Computed values

## WC-type ZrTe, biaxial ε<sub>∥</sub> = +2.4%, (10-10) plane
rev-vdW-DF2 results
lowest optical phonon at the zone centre (negative if imaginary): 186.9 cm⁻¹